Simulation summary

r2SCAN+U gives rhombohedral VCsF3 (R-3m, no. 166) a largest atomic moment of 2.26 μB, a magnetisation of 0.00 T and a lead of parallel spins over the best other order of -76 meV per magnetic atom. r2SCAN+rVV10 gives tetragonal In3BiTe2 (I4/mmm, no. 139) an elongation of the equilibrium shape of 1.1, a flatness of the equilibrium shape of 1, a mean surface energy of the equilibrium shape of 0.44 J/m² and a formation energy of a 5 nm particle of -0.165 eV per atom. HSE06 predicts that cubic BiRa3I3 (Pm-3m, no. 221) has a calculated least direct gap of 1.41 eV and a calculated band gap with spin-orbit coupling of 0.97 eV. r²SCAN predicts that monoclinic WTiHf2C4 (P2/m, no. 10) has a shear modulus of 212 GPa and a Young's modulus of 510 GPa. r²SCAN predicts that the (101) surface of Rb4SiO4 (I-4) has a surface energy of 0.18 J/m². G0W0@r2SCAN gives rhombohedral RhFe3Zn2O8 (R-3m, no. 166) (start: r²SCAN) a band gap by G0W0 from r2SCAN of 2.09 eV, a least direct gap within one spin by G0W0 from r2SCAN of 2.09 eV, a splitting of the conduction edge between the spins by G0W0 from r2SCAN of 0.00 eV and a splitting of the valence edge between the spins by G0W0 from r2SCAN of 0.00 eV. r2SCAN+U gives cubic Mn5O8 (P4_332, no. 212) an energy of formation of -1.93 eV per atom. r2SCAN+rVV10 predicts that the (110) surface of Rh2InGa (P4/mmm) has a work function of 4.69 eV.